Calculated properties

half-Heusler BiNiSc was studied in PBEsol+U, where its Hill-averaged shear modulus GH equals 58.30 GPa, its Young's modulus (Voigt–Reuss–Hill average) equals 146.9 GPa, its c11 equals 190.5 GPa, its c12 equals 57.90 GPa, its c44 equals 53.51 GPa and its Poisson's ratio (Voigt–Reuss–Hill average) equals 0.260. AlGaIn₂O₆ [Cm] was studied in SevenNet-l3i5 (machine-learned potential), where its Hill-averaged shear modulus GH equals 30.07 GPa, its Young's modulus (Voigt–Reuss–Hill average) equals 82.53 GPa, its Poisson's ratio (Voigt–Reuss–Hill average) equals 0.372, its longitudinal sound velocity vl (polycrystalline) equals 5.105 km s⁻¹, its polycrystalline shear wave velocity equals 2.304 km s⁻¹ and its Debye temperature derived from elastic moduli equals 334.4 K. CoFe₆ [C2/m] was studied in MEAM (force field), where its Hill-averaged shear modulus GH equals 80.96 GPa and its Young's modulus (Voigt–Reuss–Hill average) equals 211.9 GPa. Within WC, GaB3P4 [P-43m] is found to have a Hill-averaged shear modulus GH of 108.2 GPa, a Young's modulus (Voigt–Reuss–Hill average) of 258.0 GPa, a c11 of 257.1 GPa, a c12 of 80.66 GPa and a c44 of 124.1 GPa.